Simulation summary

trigonal MgCdZnTe$_{3}$ in No. 156 | LDA | hole effective mass m$_{h}$* harmonically averaged over directions 0.233 mₑ
Ge2SbAuTe5 in P3m1 | rev-vdW-DF2 | V/N 27.6 Å^3/atom
tetragonal CeAgCuGe$_{2}$ in No. 119, +1% biaxial strain in the (001) plane, other dimensions held | PBEsol (remark: doubtful) | electronic density of states near the Fermi level (within about 0.2 eV) 1.432 states/eV per atom | near-E$_{F}$ spin polarization 77.03 %
Sn2SeTe in R-3m | PBE | V/N 30.6 Å^3/atom
cubic Na$_{3}$CaBiSe$_{4}$ in No. 215 | SevenNet-l3i5 (machine-learned potential) | G$_{VRH}$ 6.59 GPa | polycrystalline Young's modulus (Hill) 18.30 GPa | c$_{11}$ 40.57 GPa | c$_{12}$ 20.75 GPa | c$_{44}$ 4.99 GPa | Poisson's ratio ν$_{H}$ in the Hill approximation 0.389
orthorhombic HfWO$_{5}$ in No. 31, -0.5% uniaxial strain along [001] | r2SCAN | longest W–neighbour distance in the first coordination sphere 2.167 angstrom | average Poisson strain 0.160 %
monoclinic Ga$_{2}$PAs in No. 8, -2% biaxial strain in the (100) plane | MACE-MPA-0 (machine-learned potential) | V/N 21.6 Å^3/atom
rhombohedral HgMn$_{4}$V$_{3}$O$_{12}$ in No. 148 | PBE+U | magnetic moment per atom 1.05 Bohr magnetons per atom
pyrochlore In$_{2}$Mn$_{2}$O$_{7}$, spins alternating (001) planes | SCAN (remark: doubtful: it includes the strain energy of another functional's geometry) | E − E$_{FM}$ (FM-initialized reference) 15.37 meV per Mn atom
CrFeO3 in R32, +1.5% biaxial strain in the (11-20) plane | PW91 | highest spin moment of any atom 3.808 μB
B20 MnSi in P213 | PBE | lattice parameter along the a axis 4.528 angstrom | density ρ 5.938 g/cm³ | average nearest-neighbor distance 2.287 angstrom | shortest center-to-vertex distance in the Mn coordination polyhedron 2.287 angstrom | longest Mn–neighbour distance in the first coordination sphere 2.777 angstrom [experiment: a = 4.557 Å (cubic), density 5.9 g/cm³ (given as specific gravity)]
trigonal MgZnSe$_{2}$ in No. 156 | LDA | V/N 23.5 Å^3/atom